When Hf2Sb in I4/mmm is calculated with r²SCAN+rVV10, the computed energy gap is 0.00 eV.

We ran DFT (PBEsol) on a (100)-oriented surface of monoclinic WTiSiGe3 in C2 (10.5 Å slab) and found that its electronic DOS in a window of about ±0.2 eV centered on the Fermi energy is 0.554 states/eV per atom.